DFT results

With GGA-PBEsol, we obtain for a substitutional As impurity at the Si site (AsSi) in AlMn₂Si (space group P4/mmm, no. 123) (substitution level 1/8) a density of electronic states g(E) within roughly 0.4 eV on either side of the Fermi level of 0.933 states/eV per atom, a spin polarization ratio near the Fermi energy of -55.87 %, a total magnetization of the cell of 18.96 Bohr magnetons and a largest atomic spin magnetic moment of 1.211 Bohr magnetons.
With HSE, we obtain for a neutral W vacancy (VW) in Si₂Ti₂W (space group P4/mbm, no. 127) (supercell size: 30 atoms) a density of electronic states g(E) within roughly 0.4 eV on either side of the Fermi level of 0.352 states/eV per atom.
With HISS, we obtain for a neutral Cu vacancy (VCu) (next to 8 Ag and 4 Cu) in Ag₅Cu₃ (space group Cm, no. 8) (supercell size: 32 atoms) a density of electronic states g(E) within roughly 0.4 eV on either side of the Fermi level of 0.223 states/eV per atom.
Calculations on Co₂NiSe₄ (space group I4₁/amd, no. 141) with HSE yield a density of electronic states g(E) within roughly 0.4 eV on either side of the Fermi level of 0.380 states/eV per atom.
Calculations on AlRh₃ (space group P4/mbm, no. 127) with r²SCAN yield a density of electronic states g(E) within roughly 0.4 eV on either side of the Fermi level of 0.801 states/eV per atom.
Calculations on Al₇Cr (space group Fm3̄m, no. 225) with AM05 yield a density of electronic states g(E) within roughly 0.4 eV on either side of the Fermi level of 0.509 states/eV per atom, a spin polarization ratio near the Fermi energy of -2.10 % and a largest atomic spin magnetic moment of 2.872 Bohr magnetons.
With r²SCAN, we obtain for LaNi4Si2 (space group I4/mcm) a density of electronic states g(E) within roughly 0.4 eV on either side of the Fermi level of 0.617 states/eV per atom.
Calculations on VPt3 (space group Pm-3m) with HSE yield a density of electronic states g(E) within roughly 0.4 eV on either side of the Fermi level of 0.494 states/eV per atom, a spin polarization ratio near the Fermi energy of 18.83 % and a largest atomic spin magnetic moment of 1.865 Bohr magnetons. In experiments on VPt3 (phase not stated), the ordered moment is 1 μB (for V, 1.7 K, atomically ordered).